Simulation summary

OFR2 run on La₂Ni₃AuAs₄ [P4̄m2], neutral Au monovacancy, supercell size: 40 atoms finished: DOS within ~0.4 eV of EF = 0.465 states/eV per atom